Computed values

| Crystal | Symmetry | Theory | Remark | Result |
|---|---|---|---|---|
| W₂OF₈ | C2/m, No. 12 | DFT (LDA) | without LO-TO splitting | highest optical phonon frequency at Γ 897 1/cm |
| TiRuAl₂ | F4̄3m, No. 216 | GW (G₀W₀@r2SCAN) | - | computed lowest direct bandgap 0.593 eV |